Simulation summary

Crystal  Symmetry  Method  N(E) within ~0.4 eV of E_F [states/eV per atom]  Spin polarization around the Fermi energy [%]  Maximum local spin moment [μB]
Ru2RhCo5  P3m1  SCAN+rVV10  1.006  -22.60  1.979